formula & space group & case & theory & result & experimental value \\
\hline
cubic MnGa & P213 & same cell size and shape as MnSi & PET-OMat-S (machine-learned potential) & lowest zone-center optical phonon frequency (negative if imaginary) 116.3 cm⁻¹ & - \\
wurtzite ZnSe & P63mc & at 4 GPa & PET-OMAD-S (machine-learned potential) & elastic constant C44 22.82 GPa; Poisson's ratio (Voigt–Reuss–Hill average) 0.343; vL (polycrystal) 4.520 km/s; S-wave velocity of the polycrystalline material 2.210 km/s; Debye temperature from elastic constants 267.3 K & ZnSe (F-43m) at ambient pressure: Poisson's ratio 0.28 (polycrystal, CVD), longitudinal speed of sound 4.58 km/s, transverse speed of sound 2.46 km/s, Debye temperature 276 K \\
tetragonal MoCu4 & I4/m & same cell size and shape as MoNi4 & HSE06 & calculated band-gap energy 0.00 eV & - \\
rock salt yttrium nitride & - & +1.5% [001] uniaxial strain & PET-OMAD-S (machine-learned potential) & energy relative to the unstrained structure 2.816 meV per atom; tension-positive uniaxial stress 4.093 GPa & - \\